DFT results

formula	space group	case	theory	remark	result
tetragonal La<sub>2</sub>Y<sub>2</sub>O<sub>4</sub>I<sub>3</sub>Br	I4mm, tetragonal	-	r2SCAN+D3(BJ)	doubtful	harmonic mean of the directional hole effective masses 0.725 mₑ
monoclinic C<sub>11</sub>H<sub>7</sub>N	P2<sub>1</sub>, monoclinic	-	r2SCAN+D3(BJ)	-	harmonic mean of the directional hole effective masses 2.763 mₑ
monoclinic S	P2<sub>1</sub>/c, monoclinic	biaxially strained by -1% in the (010) plane	rev-vdW-DF2	-	harmonic mean of the directional hole effective masses 1.580 mₑ; strain energy 0.527 meV/atom; mean in-plane normal stress in the tension-positive convention -0.187 GPa
MgCd3Zn2Se6	P3m1	-	TASK	-	harmonic mean of the directional hole effective masses 0.501 mₑ
alpha-GeSe	Pnma, orthorhombic	uniaxial strain ε = +1.5% along [010]	DFT-LDA	doubtful	harmonic mean of the directional hole effective masses 0.419 mₑ
Pb3Sn2HgS6	C2/m	-	vdW-DF2	-	harmonic mean of the directional hole effective masses 0.267 mₑ
Tl2NiCl5	I4mm	-	DFT (PBEsol)	-	harmonic mean of the directional hole effective masses 2.524 mₑ; G<sub>H</sub> 3.18 GPa; VRH-averaged elastic modulus E 9.02 GPa; elastic tensor component C<sub>11</sub> 25.81 GPa; elastic tensor component C<sub>12</sub> 14.32 GPa; elastic tensor component C<sub>13</sub> 15.91 GPa
triclinic Ba<sub>4</sub>SnGe<sub>3</sub>O<sub>12</sub>	P1, triclinic	biaxially strained by -1% in the (001) plane	DFT (PBEsol)	doubtful	harmonic mean of the directional hole effective masses 2.808 mₑ
trigonal Ca<sub>3</sub>Sc<sub>3</sub>Sn<sub>2</sub>TaO<sub>14</sub>	P321, trigonal	3 GPa	DFT (PBEsol)	-	harmonic mean of the directional hole effective masses 1.677 mₑ
trigonal Bi<sub>2</sub>S<sub>3</sub>	P31c, trigonal	(0001) biaxial strain, ε<sub>∥</sub> = +1.6%, ε<sub>⊥</sub> = 0	r2SCAN meta-GGA	doubtful	harmonic mean of the directional hole effective masses 1.340 mₑ
tetragonal CaSiN<sub>2</sub>	I-42d, tetragonal	-	r2SCAN meta-GGA	-	harmonic mean of the directional hole effective masses 1.313 mₑ
orthorhombic KTaO<sub>3</sub>	Pnma, orthorhombic	3 GPa	DFT (PBEsol)	-	harmonic mean of the directional hole effective masses 2.202 mₑ
monoclinic Pb<sub>2</sub>CdSn<sub>3</sub>S<sub>6</sub>	C2/m, monoclinic	-	DFT-LDA	doubtful: the gap is so narrow that the bands may be inverted	harmonic mean of the directional hole effective masses 0.154 mₑ
alpha-cristobalite SiO2	P41212	-	DFT (PBEsol)	-	harmonic mean of the directional hole effective masses 1.786 mₑ
trigonal Sn<sub>3</sub>S<sub>2</sub>Se<sub>4</sub>	P3m1, trigonal	-	mBEEF	-	harmonic mean of the directional hole effective masses 0.649 mₑ
LaMnSbO6	P312	at 6 GPa	r2SCAN meta-GGA	doubtful	harmonic mean of the directional hole effective masses 2.703 mₑ
tetragonal Pb<sub>4</sub>MgS<sub>3</sub>Se<sub>2</sub>	I4mm, tetragonal	-	r2SCAN meta-GGA	-	harmonic mean of the directional hole effective masses 0.291 mₑ
Bi2SbAsS6Se2	P1	on the lattice of In2SbAsS6Se2	r2SCAN meta-GGA	-	harmonic mean of the directional hole effective masses 0.702 mₑ
As2SSe2	R-3m	+2.4% uniaxial strain along [11-20], other dimensions held	r2SCAN+D3(BJ)	-	harmonic mean of the directional hole effective masses 0.354 mₑ; strain energy 4.837 meV/atom; uniaxial stress (+ tensile, − compressive) 2.929 GPa
Hf3S5Se	Cm	-	DFT (PBEsol)	-	harmonic mean of the directional hole effective masses 0.298 mₑ
cubic AgYPo<sub>2</sub>	Fd-3m, cubic	-	DFT (PBEsol)	-	harmonic mean of the directional hole effective masses 0.305 mₑ; ΔE relative to the R-3m configuration 0.819 meV/atom
monoclinic Ba<sub>2</sub>YInAg<sub>2</sub>S<sub>2</sub>Se<sub>4</sub>	C2/m, monoclinic	-	DFT (PBEsol)	-	harmonic mean of the directional hole effective masses 0.421 mₑ
MgCd2Zn2O5	I-4m2	-	r2SCAN meta-GGA	-	harmonic mean of the directional hole effective masses 0.544 mₑ; optical transition energy (median) 6.330 eV
orthorhombic Rb<sub>3</sub>ReO<sub>4</sub>	Imm2, orthorhombic	in the unit cell of Cs<sub>3</sub>ReO<sub>4</sub>	TASK	doubtful	harmonic mean of the directional hole effective masses 6.309 mₑ